{"compound": "tetragonal Tb5Fe12As7", "space_group": "P4/mmm", "system": "double counting: fixed, bands: r2scan, kelvin: 600", "method": "r²SCAN+DMFT at 600 K with a fixed double counting", "resistivity change with the assumed scattering rate scaled by 0.1 [%]": 17, "paramagnetic PF (DMFT, 600 K) [μW/(cm K²)]": 0.1, "κ_el (DMFT, PM phase, T = 600 K) [W m⁻¹ K⁻¹]": 6.1}